First-principles data

Calculations on a Si dangling bond (backed by one Ge, one O and one Si) near the interface of HfO2/SiO2 on Si0.75Ge0.25(001) strained to Si (0.6 Å into the Si0.75Ge0.25 from interface 1, the upper (001) face of Si0.75Ge0.25 against SiO2, total charge 0, reaction: Si• + HCl → Si-Cl + H) with HSE06 (remark: one path at one site in one model; the released atom ends up bonded, not free; an end point may not be fully relaxed; the products have a lower arrangement; not checked against measurements) yield a final-state energy relative to the isolated neutral dangling bond and gas-phase HCl of 0.17 eV.
Calculations on a Si dangling bond (backed by two Si and one O) near the interface of Al2O3 on Si(001) (0.6 Å into the Si from interface 1, the upper (001) face of Si against Al2O3, total charge 0, reaction: Si• + HCl → Si-Cl + H) with HISS (remark: one path at one site in one model; the released atom ends up bonded, not free; the products have a lower arrangement; not checked against measurements) yield a final-state energy relative to the isolated neutral dangling bond and gas-phase HCl of 0.45 eV.